Nb2MoRu9 (P-3m1)
functional: HSEsol
calculated band gap: 0.00 eV

HfTiRuN$_3$ (#107)
functional: r2SCAN
formation energy: -1.17 eV per atom

Si$_3$Ge$_3$N$_8$ (#166)
functional: MACE-MPA-0 (machine-learned potential)
lowest optical phonon at the zone centre (negative if imaginary): 227.4 cm⁻¹

Ta2Nb2CN (Pm)
functional: PBEsol
calculated band gap: 0.00 eV